DFT results

compound & symmetry & system & theory & remark & result \\
\hline
ClFeMoO4 & #129 & - & r²SCAN+U+rVV10 & - & max. atomic moment 3.93 μB; μ$_{0M}$ 0.00 T; energy of the lowest non-ferromagnetic order relative to the ferromagnetic state -38 meV per magnetic atom \\
GaAs containing 1.5×10¹⁴ Ge atoms/cm³ and strained by +0.6% & - & - & effective-mass theory with HSE06 parameters and dopant level & the next with an even envelope & level spacing ΔE (ground to next level) 20.1 meV \\
K$_{2}$PdP$_{2}$ & Cmcm, no. 63 & H interstitial (H$_{i}$) & r²SCAN+rVV10, against HSE06's band edges & - & defect donor level below the conduction band edge 0.97 eV; H$_{i}$ acceptor level above the VBM 0.88 eV; depth of the defect's deepest level from the nearer band edge 0.88 eV \\
1000 °C-grown ZnTe + 15% CdTe alloy (anion share 0.2, P dopant at 10^19.35 atoms/cm³) & - & - & our DFT code (r²SCAN) & - & log₁₀ of the free-hole density n$_{h}$ in cm⁻³ 19.35; chemical potential excess over saturation -0.569 eV \\
NaAl(CO$_{3}$)$_{2}$ & R$\bar{3}$, no. 148 & - & r²SCAN & - & magnetization M 0.00 μ_B/atom \\
AcRhSi$_{3}$ & I4mm, no. 107 & (110) slab & r²SCAN & - & surface energy σ 1.22 J m⁻² \\
MgRuSi & P4/nmm, no. 129 & - & r²SCAN & - & calculated band gap E$_{g}$ 0.00 eV \\
KSrBi2O6 & Pmc21 & neutral O vacancy, O-rich & GGA-PBEsol & - & ΔE$_{f}$ 1.03 eV \\
Ra3SiO & Pnma & - & r²SCAN+rVV10 & - & magnetization M 0.00 μ_B/atom \\
Ti$_{2}$Mo$_{5}$S$_{13}$ & R3, no. 146 & - & DFT-LDA & - & theoretical density 4.99 g/cm^3; DOS(E$_{F}$) 0.18 per eV per atom \\
YHS & P-6m2 & - & r²SCAN+D4 & - & magnetization M 0.00 μ_B/atom \\
⅓ As + ⅓ H + ⅓ P on Si(111) at +0.7% strain & - & - & GGA-PBEsol & - & grafting energy E$_{graft}$ -0.0978 eV per site \\
CaTiF$_{6}$ & R$\bar{3}$, no. 148 & - & r²SCAN & - & theoretical density 2.53 g/cm^3; E$_{coh}$ 5.42 eV/atom \\
Rh$_{2}$CdGe & P4/mmm, no. 123 & - & r²SCAN & - & volume 15.1 Å³/atom \\
PaON & P4/nmm, no. 129 & - & r²SCAN & - & calculated min. direct gap 1.71 eV \\
La3Sc & Pm-3m & - & GGA-PBE & - & theoretical density 5.70 g/cm^3; E$_{coh}$ 4.17 eV/atom; DOS(E$_{F}$) 1.28 per eV per atom \\
cation-first MgZnCd$_{2}$Se$_{4}$/InAs interface with InAs under +0.9% strain & - & - & GGA-PBEsol & - & unsigned barrier strain 3.51 % \\
TlScSe$_{2}$ & R$\bar{3}$m, no. 166 & - & HSE06+D3 & - & calculated min. direct gap 1.86 eV; theoretical density 6.85 g/cm^3; decomposition energy ΔE$_{d}$ (compound minus competing phases) -47 meV atom⁻¹ \\
V$_{2}$ZnGaN & P3m1, no. 156 & - & r²SCAN & - & enthalpy of formation -0.62 eV/atom \\
WSe$_{2}$ doped to 10^20.7 cm⁻³ with niobium and grown at 900 °C with the anion chemical potential a fraction 0.65 of the way from the anion-poor to the anion-rich limit & - & - & VASP (PBEsol) & - & log₁₀ of the free-hole density n$_{h}$ in cm⁻³ 20.70; solid solubility as log10(atoms/cm³) 21.12; chemical potential excess over saturation -0.271 eV \\
wurtzite BeTe & P6$_{3}$mc, no. 186 & - & r²SCAN & - & shear modulus G 43 GPa; E 103 GPa \\
B2PrRu2 & #70 & - & r²SCAN & - & enthalpy of formation -0.57 eV/atom \\
NaHf$_{4}$Tc$_{3}$Au$_{2}$ & P4/mmm, no. 123 & (001) slab & r²SCAN & - & E$_{vac}$ − E$_{F}$ 1.76 eV \\
Pb$_{7}$CuI$_{16}$ & C2/m, no. 12 & - & rev-vdW-DF2 & - & theoretical density 5.96 g/cm^3; decomposition energy ΔE$_{d}$ (compound minus competing phases) 29 meV atom⁻¹ \\